Simulation summary

- α-Al2O3(0001) bearing 15.3 bridging OH per nm² (hydroxylated), reaction O-AlMeCl* + H2O2 → O-AlCl(OMe)* + H2O (oxidant's insertion; following O-H* + AlMe2Cl → O-AlMeCl* + CH4; the grafted Al is bonded to one O and two OH of the surface), cell area 1.37 nm²: r2SCAN+rVV10 (remark: not checked against measurements) reactant adsorption energy (negative if bound) -0.87 eV, reaction energy after byproduct desorption, relative to the separated reactants -4.22 eV, reaction energy ΔEr before product desorption, referenced to the separated reactants -4.86 eV, ΔE_des (gaseous product) 0.64 eV
- Si(100)-(2×1), with one H on each dimer atom, reaction Si-H* + Ge(NMe2)4 → Si-Ge(NMe2)3* + HNMe2 (ligand exchange on a hydrogen-ended surface), 1.18 nm² cell: rev-vdW-DF2//r2SCAN+rVV10 (remark: not checked against measurements) reactant adsorption energy (negative if bound) -0.66 eV, reaction energy after byproduct desorption, relative to the separated reactants -0.81 eV, reaction energy ΔEr before product desorption, referenced to the separated reactants -1.16 eV, ΔE_des (gaseous product) 0.35 eV
- clean Ge(001)-2×1, reaction Si(SiH3)4(g) → Si(SiH3)3* + SiH3* (dissociative adsorption; the two halves go to facing atoms of two dimer rows) at whichever two nearby dimer atoms give the lowest path (bare Ge and bare Ge), 2.56 nm² cell: RPBE//r2SCAN+rVV10 (remark: not checked against measurements) adsorption energy before reaction (negative if bound) 0.80 eV, reaction energy from separated reactants to product -0.27 eV, reaction energy relative to the separated reactants, product at the best site found -0.77 eV
- clean (110)-oriented GaP surface, reaction GaCl3(g) → GaCl2* + Cl* (dissociative adsorption; GaCl2 goes to the P atom and Cl to the Ga atom) at two bonded surface atoms (bare Ga and bare P), cell area 1.25 nm²: HSE06-D3(BJ)//r2SCAN+rVV10 (remark: not checked against measurements) reactant adsorption energy (negative if bound) -2.67 eV, reaction energy ΔE (separated reactants → product) -2.10 eV
- clean GaAs(111)A-2×2, reaction GaCl3(g) → GaCl2* + Cl* (dissociative adsorption; GaCl2 goes to the As atom and Cl to the Ga atom) at two bonded surface atoms (bare Ga and bare As), 1.66 nm² cell: rev-vdW-DF2//r2SCAN+rVV10 (remark: not checked against measurements) adsorption energy before reaction (negative if bound) -1.52 eV, reaction energy relative to the separated reactants, product at the best site found 0.00 eV
- α-quartz SiO2 (10-10) slab, vicinal silanol coverage 7.6 nm⁻², etch step (*O)SiF3 + H2O(g) → *OH + SiF3(OH)(g) (H2O breaking the last Si-O back bond; once the site has reacted with 2 HF), cell area 1.31 nm²: RPBE//r2SCAN+rVV10 (remark: not checked against measurements) reactant adsorption energy (negative if bound) -0.32 eV, reaction energy ΔEr (free reactants → free products) -0.42 eV, E(separated products) − E(separated reactants) at the best site found -0.49 eV, reaction energy before product desorption (relative to isolated reactants) -0.55 eV, E_des of the gaseous product 0.13 eV
- Ir(111), with a quarter layer of O in fcc hollows (2×2), reaction Pt(MeCp)Me3 → Pt(MeCp)Me2* + Me* (dissociative adsorption), 1.02 nm² cell: RPBE//r2SCAN+rVV10 (remark: not checked against measurements) adsorption energy before reaction (negative if bound) 0.42 eV, reaction energy from separated reactants to product 0.42 eV
- Si0.5Ge0.5(100)-(2×1), with one H on each dimer atom, etch step Cl2(g) → Cl (on a further Ge) + Cl (on a further Si), with the surface's Si-Ge parted (the first reaction of Cl2 near the Ge-Si back bond of (*Ge)(*Si)(*SiH)GeH), at a site with one Ge that starts bonded to H at 1.54, Si at 2.40, Si at 2.46 and Ge at 2.44 Å, 1.22 nm² cell: HSE06-D3(BJ)//r2SCAN+rVV10 (remark: not checked against measurements; one random arrangement of the alloy) reactant adsorption energy (negative if bound) -0.28 eV, product energy relative to the separated reactants -3.16 eV
- (01-12) GaF3 at the fivefold site, ligand transfer F* + BBr3 → Br* + BFBr2, which hands Br to a top Ga atom (originally bonded to 5 F), 2.01 nm² supercell: HSE06-D3(BJ)//r2SCAN+rVV10 (remark: not checked against measurements) adsorption energy before reaction (negative if bound) -1.22 eV, reaction energy ΔE = E(separated products) − E(separated reactants) -0.89 eV, ΔE from separated reactants to adsorbed products, prior to desorption -1.13 eV, E_des(product) 0.24 eV
- MgCl2(10-14), ligand transfer Cl* + Hdmae → dmae* + HCl (dmae = 2-dimethylaminoethoxide), which hands dmae to a top Mg atom (originally bonded to 5 Cl), 1.56 nm² supercell: rev-vdW-DF2//r2SCAN+rVV10 (remark: not checked against measurements) adsorption energy before reaction (negative if bound) -1.32 eV, ΔE from separated reactants to adsorbed products, prior to desorption -0.66 eV, E_rxn for the most stable form of the surface found, isolated reactants to isolated products -0.67 eV
- F-saturated diamond(100)-(2×1) dimer rows, one F per dimer atom, etch step (*C)2(*CF)CF + F(g) → (*C)2CF2 + *CF• (F• breaking the C-C dimer bond), 1.01 nm² supercell: r2SCAN+rVV10 (remark: not checked against measurements) adsorption energy before reaction (negative if bound) -0.11 eV, reaction energy relative to the separated reactants 1.04 eV
- clean GaN(10-10), reaction B(C2H5)3(g) → B(C2H5)2* + C2H5* (dissociative adsorption; B(C2H5)2 goes to the N atom and C2H5 to the Ga atom) at two top atoms that face each other across a trough (bare Ga and bare N), 1.32 nm² cell: RPBE//r2SCAN+rVV10 (remark: not checked against measurements) adsorption energy before reaction (negative if bound) 0.24 eV, reaction energy from separated reactants to product -0.13 eV
- clean Cu(111), reaction MoF6 → MoF5* + F* (dissociative adsorption), 0.88 nm² supercell: rev-vdW-DF2//r2SCAN+rVV10 (remark: not checked against measurements) adsorption energy before reaction (negative if bound) -0.82 eV
- hydroxylated anatase TiO2(001) with 4.7 terminal OH/nm², reaction O-TiF3* + H2O → O-TiF2(OH)* + HF (co-reactant's ligand exchange; following O-H* + TiF4 → O-TiF3* + HF; the grafted Ti is bonded to one O and one OH of the surface), 1.28 nm² supercell: ωB97M-V//r2SCAN+rVV10 (remark: not checked against measurements) adsorption energy before reaction (negative if bound) -0.71 eV, net reaction energy including product desorption, from separated reactants to separated products 0.47 eV, E(separated products, best site found) − E(separated reactants) 0.19 eV, energy of the adsorbed products relative to the separated reactants, before desorption 0.08 eV, energy required to desorb the gaseous product 0.39 eV
- amorphous Si3N4 surface terminated with 4.3 NH2 and 4.3 NH per nm², etch step (*N)2(*NH)SiF + HCl(g) → (*N)(*NH)SiClF + *NH (HCl breaking the Si-N back bond (to *N)), 1.16 nm² slab cell, reaction at the Si with starting bonds of 1.61 Å to F and 1.70, 1.78 and 1.82 Å to N, of which the 1.78 Å one is cleaved: HSE06-D3(BJ)//r2SCAN+rVV10 (remark: not checked against measurements; a proton is already shared or passed in the adsorbed state; one patch of a glass that a learned potential made; one site of one small amorphous model; the surface is metastable, as it has a lower form) reactant adsorption energy (negative if bound) -1.17 eV
- fluorinated bixbyite Y2O3(111), with 3.1 F per nm², ligand transfer F* + SiHCl(CH3)2 → Cl* + SiHF(CH3)2, which hands Cl to a top Y atom (originally bonded to 3 O and 3 F), 1.94 nm² cell: rev-vdW-DF2//r2SCAN+rVV10 (remark: not checked against measurements; the reagent may bind far more strongly at the surface's O) adsorption energy before reaction (negative if bound) -0.54 eV
- clean RuO2(110), reaction WF6 → WF5* + F* (dissociative adsorption), 1.18 nm² supercell: RPBE//r2SCAN+rVV10 (remark: not checked against measurements; its electronic state is in doubt; r2SCAN+rVV10's magnetism here may be an artefact) adsorption energy before reaction (negative if bound) 0.21 eV, reaction energy from separated reactants to product -0.54 eV, reaction energy relative to the separated reactants, product at the best site found -0.69 eV
- bare monoclinic ZrO2(001), etch step CCl4(g) → CCl3 (near the surface, with no covalent bond to it) + Cl (on 2 Zr), where the CCl3 is held as a cation (CCl4 breaking its C-Cl bond), 1.07 nm² cell: RPBE//r2SCAN+rVV10 (remark: not checked against measurements; the surface is metastable, as it has a lower form) adsorption energy before reaction (negative if bound) 0.36 eV, reaction energy relative to the separated reactants 1.12 eV
- otherwise clean GaN(10-10) with one Sc atom in the nearest like top site that isn't bonded to the site, reaction NH3(g) + CH3* → NH2* + CH4(g) (exchange with a surface group; the molecule's H atom bonds to the surface group's C atom, and the rest of the molecule stays on the surface) at a surface Ga atom, H on an adjacent N, 1.32 nm² surface cell: ωB97M-V//r2SCAN+rVV10 (remark: not checked against measurements) adsorption energy before reaction (negative if bound) -1.57 eV, net reaction energy including product desorption, from separated reactants to separated products -1.16 eV, energy of the adsorbed products relative to the separated reactants, before desorption -1.55 eV, energy required to desorb the gaseous product 0.40 eV
- bare α-MoO3(010), ligand transfer O* + PF5 → O-PF4* + F*, which hands F to a top Mo atom (originally bonded to 6 O), 1.29 nm² cell: RPBE//r2SCAN+rVV10 (remark: not checked against measurements; the slab may be too thin) adsorption energy before reaction (negative if bound) 0.27 eV
- YF3(010), ligand transfer F* + AlCl(CH3)2 → Cl* + AlF(CH3)2, which hands Cl to a top Y atom (originally bonded to 8 F), 1.66 nm² supercell: ωB97M-V//r2SCAN+rVV10 (remark: not checked against measurements) adsorption energy before reaction (negative if bound) -1.56 eV, reaction energy ΔE = E(separated products) − E(separated reactants) -0.13 eV, ΔE from separated reactants to adsorbed products, prior to desorption -2.06 eV, E_des(product) 1.93 eV
- otherwise hydrogen-covered (11-20) face of 4H-SiC, reaction GeH4(g) → GeH3* + H* (dissociative adsorption; GeH3 goes to the C atom and H to the Si atom) at two bonded surface atoms (bare Si and bare C), cell area 1.07 nm²: HSE06-D3(BJ)//r2SCAN+rVV10 with a ωB97M-V cluster correction (remark: not checked against measurements) reactant adsorption energy (negative if bound) -0.44 eV, reaction energy ΔE (separated reactants → product) -2.72 eV
- clean MgO(100), ligand transfer O* + NbCl5 → O-NbCl4* + Cl*, which hands Cl to a top Mg atom (originally bonded to 5 O), 1.41 nm² supercell: r2SCAN+rVV10 (remark: not checked against measurements) adsorption energy before reaction (negative if bound) -2.69 eV
- otherwise clean InP(111)A with the 2×2 reconstruction, reaction AsH3(g) + Cl* → AsH2* + HCl(g) (exchange with a surface group; the molecule's H atom bonds to the surface group's Cl atom, and the rest of the molecule stays on the surface) at a surface In atom, H on an adjacent P, 1.80 nm² surface cell: HSE06-D3(BJ)//r2SCAN+rVV10 (remark: not checked against measurements) adsorption energy before reaction (negative if bound) -0.67 eV, net reaction energy including product desorption, from separated reactants to separated products 0.85 eV, energy of the adsorbed products relative to the separated reactants, before desorption 0.34 eV, energy required to desorb the gaseous product 0.51 eV